HfO2 in Pca21, Sr on Hf's site next to Sr on Hf's site, charge -1, spin 1/2, about C1 symmetry, nucleus: Hf with 7 O at 2.02 to 2.29 Å, 3.99 Å from the atom with the most spin by DD-PBE0 on HSE06 geometries (remark: the electron may be partly the host's own) → atomic spin population (Voronoi partitioning) 0.011 electrons
hexagonal La2O3, complex formed by a vacant oxygen site and a zirconium atom occupying a lanthanum lattice site (Va_O–Zr_La), charge -2, spin 3/2, on the O site with 4 La at a mean 2.39 Å, about C3v symmetry, nucleus: La with 7 O at 2.36 to 2.79 Å, 3.7 Å from the atom with the most spin by DD-PBE0 on HSE06 geometries → atomic spin population (Voronoi partitioning) 0.148 electrons
hexagonal GaN, interstitial iridium (Ir_i), charge +2, spin 1/2, about Cs symmetry, nucleus: Ir with 3 N at 1.74 to 2.18 Å and 4 Ga at 2.33 to 2.73 Å, part of the defect and with the most spin by r2SCAN on HSE06 geometries (remark: this charge is never the stable one) → atomic spin population (Voronoi partitioning) 0.491 electrons
3C-SiC in F-43m, complex formed by a boron atom occupying a carbon lattice site and an aluminum atom occupying a silicon lattice site (B_C–Al_Si), 3C polytype, charge -1, spin 1/2, about C3v symmetry, nucleus: Si with 4 C at 1.86 to 1.90 Å, 4.89 Å from the atom with the most spin, mean of 3 alike by HSE06 → atomic spin population (Voronoi partitioning) 0.007 electrons, atomic s spin population ρs (PAW sphere) 0.001 electrons, p contribution to the site's PAW-sphere spin magnetisation 0.003 electrons, d-projected spin magnetization within the atom's PAW sphere 0.002 electrons
diamond cubic Si in Fd-3m, complex formed by interstitial nickel and a substitutional gallium impurity (Ni_i–Ga_Si), charge 0, spin 1/2, about Cs symmetry, nucleus: Si with 1 Ni at 2.33 Å, 3 Si at 2.34 to 2.37 Å and 1 Ga at 2.55 Å, 2.33 Å from the atom with the most spin, mean of 2 alike by r2SCAN on HSE06 geometries → atomic spin population (Voronoi partitioning) 0.075 electrons
ordered Hf0.5Zr0.5O2 in Pc, complex formed by an yttrium atom occupying a hafnium lattice site and an aluminum atom occupying a zirconium lattice site (Y_Hf–Al_Zr), polar orthorhombic phase, Hf and Zr in alternate (001) planes, charge -1, spin 1/2, about C1 symmetry, nucleus: Y with 7 O at 2.14 to 2.43 Å, part of the defect, 2.43 Å from the atom with the most spin by DD-PBE0 on HSE06 geometries (remark: this charge is never the stable one) → atomic spin population (Voronoi partitioning) -0.003 electrons
sapphire (Al2O3), complex formed by a magnesium atom occupying an aluminum lattice site and a carbon atom occupying an aluminum lattice site (Mg_Al–C_Al), charge +1, spin 1/2, about C1 symmetry, nucleus: C with 3 O at 1.29 to 1.30 Å, part of the defect, 2.85 Å from the atom with the most spin by r2SCAN on HSE06 geometries → atomic spin population (Voronoi partitioning) 0.000 electrons
diamond-cubic Ge in Fd-3m, substitutional platinum impurity (Pt_Ge), at the measured lattice, charge +1, spin 1/2, about C3v symmetry, nucleus: Ge with 4 Ge at 2.45 Å, 8.05 Å from the atom with the most spin, mean of 3 alike by PBEsol on HSE06 geometries (remark: sensitive to the k-mesh) → atomic spin population (Voronoi partitioning) 0.008 electrons